aminated m-HfO₂(001) surface with bridging NH₂ and bridging OH coverages of 3.8 and 3.8 nm⁻², respectively, intact adsorbed Cl2, areal coverage of 0.95 per square nanometer by r2SCAN on r2SCAN+rVV10 geometries (remark: the surface is metastable, as it has a lower form; at best metastable, as a reacted form is lower; a bond of the surface opens) => change in vacuum level on adsorption (after minus before) 0.94 eV